Simulation summary

NbW₄Mo₃ (Pmmm)
functional: r²SCAN
colour parameter L*: 80
a*: 2
b* coordinate in CIELAB colour space: 1
CIELAB chroma C*: 2

RhIrAsO₆ (P3̄1c)
functional: r²SCAN
Rh 4d electron count per atom (filled states): 7.3
barycentre of the filled part of the Rh 4d band referenced to the Fermi energy: -2.68 eV
Ir 5d electron count per atom (filled states): 6.7
barycentre of the filled part of the Ir 5d band referenced to the Fermi energy: -3.49 eV
As 4s electron count per atom (filled states): 0.7
barycentre of the filled part of the As 4s band referenced to the Fermi energy: -10.50 eV